Computed values

Sn incorporated on the Al sublattice in In3AlPAs3 (space group Pm) (1 in every 4 substituted) was studied in DFT (LDA) (remark: doubtful: it includes the strain energy of another functional's geometry), where its energy of substitution equals 1.38 eV. Within AM05, Hf incorporated on the Zr sublattice in ZrTi3Au4 (space group P4mm) (1 in every 4 substituted) (remark: doubtful: it includes the strain energy of another functional's geometry) is found to have an energy of substitution of -0.08 eV. Vanadium incorporated on the Cd sublattice in CdO (space group Fm-3m) (1 in every 16 substituted) was studied in r2SCAN+rVV10 (remark: doubtful: the run may have ended in a false, metastable or unconverged electronic or spin state), where its energy of substitution equals -1.88 eV. Sr incorporated on the Ca sublattice in Ca2AgGa6Sn (space group C222) (1 in every 6 substituted) was studied in PET-OMat-S (machine-learned potential), where its energy of substitution equals -0.23 eV. Within BEEF-vdW, Sr incorporated on the Ca sublattice in CaGa4 (space group I4/mmm) (1 in every 9 substituted) (remark: doubtful: it includes the strain energy of another functional's geometry) is found to have an energy of substitution of -0.32 eV. Ga incorporated on the Pt sublattice in Pt2B (space group P63/mmc) (1 in every 16 substituted) was studied in LAK (remark: doubtful: it includes the strain energy of another functional's geometry), where its energy of substitution equals -0.75 eV. Sb substituting for Fe in tetragonal Fe2B (space group I4/mcm) (1 in 16) was studied in DFT-HSE06 (remark: doubtful: the cell isn't fully relaxed), where its energy of substitution equals 3.06 eV. Mo substituting for Ti (site 4 of 4) in HfTi7N8 (space group C2/m) (1 in 21) was studied in DFT-PBEsol (remark: doubtful), where its energy of substitution equals 2.95 eV. Within r2SCAN+D3(BJ)-ATM, N substituting for O (site 2 of 3) in Sr2Cu3O5 (space group Cmmm) (1 in 20) is found to have an energy of substitution of 3.71 eV. Within PET-OMAD-S (machine-learned potential), Sn substituting for Al (site 3 of 4) in Ca3YAl8 (space group P3m1) (1 in 24) is found to have an energy of substitution of -0.29 eV. La incorporated on the Sr sublattice in SrMgNiGa (space group R3m) (1 in every 8 substituted) was studied in DFT-r2SCAN, where its energy of substitution equals -0.17 eV. Fe incorporated on the Hg sublattice in montroydite (HgO) (space group Pnma) (1 in every 16 substituted) was studied in rVV10, where its energy of substitution equals -0.95 eV. Within DFT-HSE06, Fe incorporated on the Cr sublattice (site 2 of 2) in MgCr4S8 (space group R-3m) (1 in every 8 substituted) is found to have an energy of substitution of 0.93 eV. S incorporated on the Te sublattice in PdTe2 (space group Pa-3) (1 in every 16 substituted) was studied in DFT-r2SCAN (remark: doubtful), where its energy of substitution equals 0.46 eV. Within DFT-r2SCAN, S substituting for Br in a sheet of LaBr2 (1 in 24) (remark: doubtful: the cells may differ in a second way, such as a distortion that only some of them made, so their differences needn't come from the stated change) is found to have an energy of substitution of -0.39 eV. Within GAM, Ba incorporated on the K sublattice in KInH (space group R-3m) (1 in every 8 substituted) (remark: doubtful) is found to have an energy of substitution of -0.01 eV. Sn incorporated on the Sb sublattice (site 2 of 3) in SbS (space group P-3m1) (1 in every 24 substituted) was studied in optB86b-vdW (remark: doubtful: it includes the strain energy of another functional's geometry), where its energy of substitution equals -0.40 eV. Within DFT-PBEsol, Al substituting for Si in FeSi2 (space group P4/mmm) (1 in 36) is found to have an energy of substitution of -0.03 eV. Within r2SCAN+SOC, Al incorporated on the Ga sublattice in Mg14InGa (space group P4/mmm) (1 in every 4 substituted) (remark: doubtful: it includes the strain energy of another functional's geometry) is found to have an energy of substitution of 0.33 eV. Te substituting for Si in C40 CrSi2 (space group P6222) (1 in 18) was studied in DFT-PBEsol, where its energy of substitution equals 4.48 eV. Sc substituting for Ca in CaYPd4In2 (space group P-6m2) (1 in 4) was studied in SOGGA (remark: doubtful: it includes the strain energy of another functional's geometry), where its energy of substitution equals -0.35 eV. Within r2SCAN+D3(BJ), Nb incorporated on the La sublattice in delafossite LaCuO2 (space group R-3m) (1 in every 8 substituted) (remark: doubtful: it includes the strain energy of another functional's geometry) is found to have an energy of substitution of 4.85 eV. Within DFT-PBEsol, Sn incorporated on the Zn sublattice in Mg3PtPd2Zn3 (space group P-62m) (1 in every 9 substituted) is found to have an energy of substitution of -0.09 eV. Pb incorporated on the Na sublattice in NaBGeO4 (space group I-4) (1 in every 8 substituted) was studied in PBEsol+D3 (remark: doubtful: it includes the strain energy of another functional's geometry), where its energy of substitution equals 4.72 eV. Within PET-MAD-S 1.6 (machine-learned potential), Sn incorporated on the In sublattice in Sc3Rh2In3 (space group P-62m) (1 in every 9 substituted) is found to have an energy of substitution of -0.19 eV. Within DFT-PBEsol, Cr substituting for Cu in stannite Cu2ZnGeS4 (space group I-42m) (1 in 10) is found to have an energy of substitution of 1.09 eV. B incorporated on the Si sublattice (site 11 of 11) in Ge5Si11 (space group Cm) (1 in every 22 substituted) was studied in DFT-r2SCAN, where its energy of substitution equals 0.97 eV. Cl substituting for O (next to 3 Ir) in MoIr3O8 (space group R-3) (1 in 16) was studied in DFT (LDA) (remark: doubtful: it includes the strain energy of another functional's geometry), where its energy of substitution equals 3.06 eV. Within DFT-PBEsol, Sc substituting for Ta in TaPd (space group P4/nmm) (1 in 16) is found to have an energy of substitution of -0.78 eV. Within optB86b-vdW, Sr incorporated on the K sublattice in KYRuH6 (space group F-43m) (1 in every 8 substituted) (remark: doubtful: it includes the strain energy of another functional's geometry) is found to have an energy of substitution of -1.17 eV. Within DFT-PBEsol, Cd incorporated on the Sn sublattice (next to 4 In, 6 Mg and 2 Sn) in Mg3In2Sn3 (space group P-1) (1 in every 12 substituted) is found to have an energy of substitution of 0.12 eV. Within PET-OMat-S (machine-learned potential), Te substituting for Si in Ba3SiO5 (space group I4/mcm) (1 in 4) is found to have an energy of substitution of 6.62 eV.